{"formula": "Cu2O(100) with 5.6 bridging OH per nm² (a model of copper's native oxide)", "case": "bis(cyclopentadienyl)dihydridomolybdenum adsorbed, 1.43 nm² cell", "xc": "transition-state theory on r2SCAN+rVV10", "remark": "not checked against measurements", "Arrhenius parameter E_a of molecular desorption at 250 °C [eV]": 0.96, "log10 of the pre-exponential factor for molecular desorption in s⁻¹ at 250 °C": 17.1, "base-10 logarithm of the rate constant for desorption of the intact molecule in s⁻¹ at 150 °C": 5.6, "base-10 logarithm of the rate constant for desorption of the intact molecule in s⁻¹ at 250 °C": 7.9, "base-10 logarithm of the rate constant for desorption of the intact molecule in s⁻¹ at 350 °C": 9.3, "base-10 logarithm of the rate constant for desorption of the intact molecule in s⁻¹ at 450 °C": 10.4}
{"formula": "trimethyl(pyrrolidino)silane adsorbed on bare RuO2(110)", "case": "coverage 0.85 per nm², reacted: its Si on 1 O, rearranged, and in the adsorbate 1 Si-C bond opened and 1 C-N bond formed", "xc": "r2SCAN+rVV10", "remark": "this method missed its lab check; the slab's magnetism is unchecked; the slab's magnetism is probably much exaggerated; other products may be lower", "reactive adsorption energy relative to the gas-phase molecule (negative = exothermic) [eV]": -2.90}
{"formula": "antipolar orthorhombic (Pbca) ZrO2 with Mg on 3.12% of the cation sites and compensating vacancies on 1.56% of the O sites", "case": "clamped to the polar phase's (111) plane at +3% biaxial strain, in its own lowest orientation, one quasi-random Zr31MgO63 cell", "xc": "LDA", "remark": "not checked against measurements; the polar phase is strongly distorted", "energy above the polar Pca2_1 film [meV per formula unit]": 11.5}
{"formula": "aqueous ligand substitution [TaO(OH)3(H2O)2] + C4H6O4 → [TaO(C4H5O4)(OH)2(H2O)2] + H2O", "case": "ligand, in any protonation state: succinate", "xc": "PBE0-D3(BJ)/SMD//B3LYP-D4 with 12 explicit outer waters", "remark": "not checked against measurements, and ωB97M-V/SMD's mean absolute error on binding constants is 1.8 log units", "log K value for the reaction at 25 °C": 2.6}
{"formula": "F_O defect in a-In-Ga-Zn-O with a cation ratio of In:Ga:Zn = 3:1:1", "case": "O site originally coordinated by three In at 2.03, 2.06 and 2.09 Å, Fermi level at the CBM, relative to ½F2 and ½O2", "xc": "HSE06", "remark": "a learned potential made the glass; not checked against measurements; one site in one model", "formation energy of the defect in the +1 charge state [eV]": -1.61}
{"formula": "bond scission of adsorbed MoHF4 that gives MoF4* and H* on molybdenum (110)", "xc": "harmonic transition-state theory on rev-vdW-DF2", "remark": "this method missed its lab check on barriers", "log10 of the forward rate constant in s⁻¹ at 200 °C": 12.2, "log10 of the forward rate constant in s⁻¹ at 300 °C": 12.2, "log10 of the forward rate constant in s⁻¹ at 400 °C": 12.3, "log10 of the reverse reaction rate per site in s⁻¹ at unit coverages and 300 °C": 7.6}
{"formula": "InGaZnO4", "sg": "P2/m", "case": "substitutional N impurity at the O site, ordered-cation model, O site with local environment Ga×2, Zn×2, mean 2.03 Å, N↑ − N↓ equivalent to 1 μB at q = 0 and 0 μB at q = -1", "xc": "r2SCAN + one-dimensional multiphonon theory with HSE06 coupling", "remark": "other routes probably dominate; near or past the s-wave limit, so it only shows fast capture; depends on where the coupling is taken; such values missed their lab check badly, and real capture can be far faster", "hole capture cross-section σ_p at 300 K via direct multiphonon emission, defect charge q = -1 before capture [cm²]": 3.6e-14}
{"formula": "reaction Al(CH3CH(CH2)CH3)2(iPr-amd)* → Al(CH3CH(CH2)CH3)(iPr-amd)* + CH3CH(CH2)CH3* on Al-terminated θ-CuAl2(001)", "case": "iPr-amd: N,N'-diisopropylacetamidinate", "xc": "rev-vdW-DF2", "remark": "this method puts whole depositions too far uphill", "energy of reaction with all species adsorbed separately [eV]": -0.61}
{"formula": "the reaction SiClCH3* → CH3* + SiCl* on Si-terminated ZrSi2(021) (axes c < a < b)", "xc": "harmonic transition-state theory on RPBE//rev-vdW-DF2", "log10 of the forward rate constant in s⁻¹ at 200 °C": -2.4, "log10 of the forward rate constant in s⁻¹ at 300 °C": 0.2, "log10 of the forward rate constant in s⁻¹ at 400 °C": 2.0, "log10 of the reverse reaction rate per site in s⁻¹ at unit coverages and 300 °C": -4.1}
{"formula": "RhCl(PF3) adsorbed on Rh(111) already carrying 4.0 CO adsorbates per square nanometre", "case": "lateral cell area: 1.01 nm²", "xc": "r2SCAN+rVV10//rev-vdW-DF2", "remark": "the same calculation in rev-vdW-DF2 missed its lab check on clean surfaces; the slab's lower magnetic state isn't used", "formation energy (reference states: Rh(s), HCl(g), HF(g), PH3(g), H2(g)) [eV]": -3.70, "coverage-induced change in adsorption energy from the clean surface (positive if weaker) [eV]": 0.16}
{"formula": "bare cubic TaN(100), distorted", "case": "surface Ta atom (bonded to 5 N, and to C of the adsorbate; 0.7 Å below the adsorbate-free surface's top heavy atom) beside intact adsorbed SiMe3(NHSiMe3), coverage 0.65 per nm²", "xc": "RPBE ΔSCF on r2SCAN+rVV10 geometries", "remark": "its lab check passed, but had no case like this; the thin slab distorts; the surface is metastable, as it has a lower form; the slab is probably too thin, so it may be 0.4 eV off; its calibration, in a metal, may not carry over; at best metastable, as a reacted form is lower", "Fermi-referenced Ta 4f7/2 XPS binding energy calibrated to a single measured peak [eV]": 23.78}
{"formula": "gas-phase formation of SiHCl3 and SiH3SiH2Cl from SiCl4 and Si2H6 via ligand exchange", "xc": "transition-state theory with Eckart tunneling on CCSD(T)//ωB97X-D3(BJ)", "remark": "not checked against measurements", "common logarithm of the high-pressure limiting rate coefficient in cm³ molecule⁻¹ s⁻¹ at 100 °C": -40.6, "common logarithm of the high-pressure limiting rate coefficient in cm³ molecule⁻¹ s⁻¹ at 200 °C": -35.0, "common logarithm of the high-pressure limiting rate coefficient in cm³ molecule⁻¹ s⁻¹ at 300 °C": -31.3, "common logarithm of the high-pressure limiting rate coefficient in cm³ molecule⁻¹ s⁻¹ at 400 °C": -28.7}